Simulation summary

Ca4Pt3Ge in Pmm2 was studied in DFT-r2SCAN, where its average net Bader charge per Ca atom equals 1.38 e, its average net Bader charge per Pt atom equals -1.57 e and its average net Bader charge per Ge atom equals -0.83 e.
Mg4Au2Zn in R-3m was studied in DFT-r2SCAN, where its average net Bader charge per Mg atom equals 1.55 e, its average net Bader charge per Au atom equals -2.72 e and its average net Bader charge per Zn atom equals -0.75 e.
NNi2RuZn in P4/mmm was studied in DFT-r2SCAN, where its average net Bader charge per Ni atom equals 0.33 e, its average net Bader charge per Ru atom equals 0.23 e, its average net Bader charge per Zn atom equals 0.34 e and its average net Bader charge per N atom equals -1.23 e.
Within DFT-r2SCAN, NdCoSi in P4/nmm is found to have an average net Bader charge per Nd atom of 1.28 e, an average net Bader charge per Co atom of -0.56 e and an average net Bader charge per Si atom of -0.72 e.